Calculated properties

Compound  Case  Theory  Remark  Result
amorphous Si3N4 with 4.3 NH2 and 4.3 NH per nm²  reaction N-H* + AlMe3 → N-AlMe2* + CH4 (AlMe3 = trimethylaluminium), 1.16 nm² cell, gas at 10 Pa  transition-state theory on rev-vdW-DF2//r2SCAN+rVV10  this method missed its lab check on sticking probabilities; its edge-sharing tetrahedra may be unusually reactive; one patch of a glass that a learned potential made; the slab has a lower form  Arrhenius activation energy referenced to the adsorbed state at 250 °C 0.85 eV; log10(k/s⁻¹) from the adsorbed state at 250 °C 4.3; log10 kr (reverse reaction, kr in s⁻¹) at 250 °C 2.0; base-10 logarithm of the reactive sticking coefficient, 250 °C -1.6
missing oxygen atom near the interface of o-Hf0.5Zr0.5O2(100) on a-Al2O3  0.0 Å into the amorphous Al2O3 from interface 1, total charge 0, reaction: among the atoms of the O vacancy + H2, a step that breaks Al-H and Al-H and forms Zr-H and Hf-H  HISS  one path at one site in one model; the products have a lower arrangement; not checked against measurements  energy of the final state relative to the initial state 0.12 eV